Computed values

Q: What does PBEsol give for NbIr3 (space group Pm-3m)?
A: The VRH Poisson's ratio is 0.232, the polycrystalline longitudinal sound velocity is 5.862 km s⁻¹, the transverse acoustic velocity vT in polycrystalline form is 3.462 km s⁻¹ and the θD from the mean sound velocity is 466.9 K.

Task: estimate the SevenNet-0 (machine-learned potential) result for Zr2NbCN2 (space group P-3m1).
Answer: atomic volume 12.2 Å³/atom

Task: estimate the PBE result for SnSi3 (space group P3m1) (biaxial ε∥ = -1%, (0001) plane).
Answer: strain energy 2.503 meV/atom and mean in-plane normal stress in the tension-positive convention -1.646 GPa

Q: What does RPBE give for BeZnSeTe (space group R3m) (+2% uniaxial strain along [0001])?
A: The calculated Eg^dir is 1.601 eV.